First-principles data

## MgMoSe4 [C2/c]
r2SCAN+rVV10 results
average bond length from Mo to its 6 closest atoms: 2.547 Å

## Mg<sub>4</sub>MoTeO<sub>10</sub> [Amm2]
HSE06 hybrid DFT results
average bond length from Mo to its 6 closest atoms: 1.908 Å